Simulation summary

Crystal & System & Theory & Remark & Result \\
\hline
gas-phase reaction InCl3(thf) → InCl3 + THF & thf: tetrahydrofuran & CCSD(T)//PBE0-D3(BJ) & - & bond dissociation energy at 298 K (as an enthalpy) 114.2 kJ/mol \\
gas-phase reaction AlH2(SiH3) → AlH2 + SiH3 & - & r2SCAN-D4//PBE0-D3(BJ) & not checked against measurements & bond dissociation energy at 298 K (as an enthalpy) 270.0 kJ/mol \\
gas-phase reaction SnH3(CF3) → SnH2(CF3) + H & - & r2SCAN-D4//PBE0-D3(BJ) & - & bond dissociation energy at 298 K (as an enthalpy) 306.4 kJ/mol \\
the gas-phase reaction W(NEt2)6 → W(NEt2)5 + NEt2 & - & r2SCAN-D4//PBE0-D3(BJ) & not checked against measurements & bond dissociation energy at 298 K (as an enthalpy) 179.2 kJ/mol \\
the gas-phase reaction B(OH)3 → B(OH)2 + OH & - & r2SCAN-D4//PBE0-D3(BJ) & not checked against measurements & bond dissociation energy at 298 K (as an enthalpy) 589.1 kJ/mol \\
gas-phase reaction Si(iPr)F3 → SiF3 + iPr & - & ωB97M(2)//PBE0-D3(BJ) & - & bond dissociation energy at 298 K (as an enthalpy) 397.2 kJ/mol \\
gas-phase reaction SiMe3(dmae) → SiMe3 + dmae & dmae: 2-dimethylaminoethoxo & ωB97M-V//PBE0-D3(BJ) & not checked against measurements & bond dissociation energy at 298 K (as an enthalpy) 494.6 kJ/mol; ΔrG (298 K, 1 bar) 436 kJ/mol; ΔrG (500 K, 1 bar) 395 kJ/mol; ΔrG (700 K, 1 bar) 353 kJ/mol \\
the gas-phase reaction NbBr5 → NbBr4 + Br & - & r2SCAN-D4//PBE0-D3(BJ) & not checked against measurements & bond dissociation energy at 298 K (as an enthalpy) 229.9 kJ/mol \\
the gas-phase reaction Zr(NMe2)2(OiPr)2 → Zr(NMe2)(OiPr)2 + NMe2 & - & ωB97M-V//PBE0-D3(BJ) & not checked against measurements & bond dissociation energy at 298 K (as an enthalpy) 358.1 kJ/mol; ΔrG (298 K, 1 bar) 301 kJ/mol; ΔrG (500 K, 1 bar) 262 kJ/mol; ΔrG (700 K, 1 bar) 222 kJ/mol \\
gas-phase reaction BH2(OH) → BH2 + OH & - & ωB97M-V//PBE0-D3(BJ) & not checked against measurements & bond dissociation energy at 298 K (as an enthalpy) 638.4 kJ/mol; ΔrG (298 K, 1 bar) 595 kJ/mol; ΔrG (500 K, 1 bar) 564 kJ/mol; ΔrG (700 K, 1 bar) 532 kJ/mol \\
gas-phase reaction La(OH)3 → La(OH)2 + OH & - & r2SCAN-D4//PBE0-D3(BJ) & not checked against measurements & bond dissociation energy at 298 K (as an enthalpy) 492.9 kJ/mol \\
the gas-phase reaction SiH3(NEt2) → SiH3 + NEt2 & - & CCSD(T)//PBE0-D3(BJ) & not checked against measurements & bond dissociation energy at 298 K (as an enthalpy) 369.5 kJ/mol \\